Calculations on Ba2Au2Sn3 [Cmcm, no. 63] with r²SCAN yield a states at the Fermi level per eV per atom of its element (Ba 5d) of 0.35, a states at the Fermi level per eV per atom of its element (Au 5d) of 0.10, a states at the Fermi level per eV per atom of its element (Sn 5s) of 0.031 and a states at the Fermi level per eV per atom of its element (Sn 5p) of 0.44.